Computed values

[r2SCAN] HfBe2 [P6/mmm] (remark: not checked against measurements; the lattice has imaginary phonons at 295 K in one or more functionals): ballistic conductance per area (across the (0001) plane) = 0.935 ×10¹⁵ S/m², ballistic conductance per area (across the (10-10) plane) = 0.736 ×10¹⁵ S/m², ballistic conductance per area (across the (11-20) plane) = 0.746 ×10¹⁵ S/m², ballistic conductance per area (across the (10-11) plane) = 0.887 ×10¹⁵ S/m², ballistic conductance per area (mean over all planes) = 0.830 ×10¹⁵ S/m²
[LAK] CaPt2 [P63/mmc], r2SCAN structure: ballistic conductance per area (across the (0001) plane) = 0.310 ×10¹⁵ S/m², ballistic conductance per area (across the (10-10) plane) = 0.348 ×10¹⁵ S/m², ballistic conductance per area (across the (11-20) plane) = 0.361 ×10¹⁵ S/m², ballistic conductance per area (across the (10-11) plane) = 0.352 ×10¹⁵ S/m²